First-principles data

At the PBE+D3 level, a neutral Si vacancy (site 1 of 2) in GeSi5N8 (space group I-4) (28-atom cell) shows a net spin magnetic moment per cell of 4 Bohr magnetons and a largest local spin magnetic moment μ_spin of 0.788 Bohr magnetons.